DFT results

With PBE+D3, we obtain for a two-dimensional crystal of β-magnesium dichloride (1 layer) a cleavage energy of 0.22 J/m².
Calculations on a neutral O vacancy (site 4 of 4) in Y2TaNbO8 (space group P2) (24-atom cell, from the pure elements) with SevenNet-l3i5 (machine-learned potential) yield a ΔEf of 6.09 eV.
Calculations on Co2 Ni1 Si6(100) surface (space group I4/mmm) (3.8 Å film) with PBEsol yield a work function of 4.86 eV.
With PBE, we obtain for the (110) surface of Si2N2O (space group Cmc21) (14.1 Å film) an E_vac − E_VBM of 6.85 eV.
With WC, we obtain for ordered W₀.₅Mo₀.₅Si₂ (space group Cmmm) (remark: doubtful: it includes the strain energy of another functional's geometry) a heat of formation of -0.49 eV per atom.
Calculations on Br2 Cu1 O2 Sr2(100) surface (space group I4/mmm) (8.0 Å film) with PBE yield a mean nearest-neighbour distance of 2.416 Å, a distance between the top and bottom atomic planes of the slab of 7.228 Å and a shortest interatomic contact of 1.911 Å.
With r2SCAN+D3(BJ), we obtain for a two-dimensional crystal of ordered WS₀.₅Se₁.₅ (space group Pmn2₁) (3 layers) (remark: doubtful) an electron affinity χ of 4.41 eV.
With PBEsol, we obtain for a V_Ge⁰ center in ordered CoGe₀.₂₅Si₀.₇₅ (space group R3) (32-atom cell, from the pure elements) (remark: doubtful: it includes the strain energy of another functional's geometry) a ΔEf of 2.00 eV.